Crystal; Case; Functional; Remark; Result
N2O on the Ru(0001) surface at a 2,3-dimethyl-1,3-butadiene precoverage of 1.3 molecules nm⁻²; 1.59 nm² cell, dmbd: 2,3-dimethylbutadiene; RPBE//rev-vdW-DF2; the same calculation in rev-vdW-DF2 missed its lab check on clean surfaces; adsorption energy (negative values indicate binding) -0.22 eV
cadmium(II) telluride (CdTe); interstitial Cl; r²SCAN+rVV10; -; "QTAIM charge of the Cl atom with the defect in the +1 charge state -0.58 e; QTAIM charge of the Cl atom with the defect in the -1 charge state -0.73 e"